| compound | system | functional | remark | C_Q (e²qQ/h) of ¹¹⁵In [MHz] | EFG tensor asymmetry |
|---|---|---|---|---|---|
| low-density a-InGaZnO4 model with ρ = 5.24 g·cm⁻³ | In atom (bonded to 5 O at 2.02 to 2.57 Å), undefected host, quenched structure no. 1 | DFT-r2SCAN | such values missed their lab check, which had only other elements; a learned potential made the glass | 263 | 0.70 |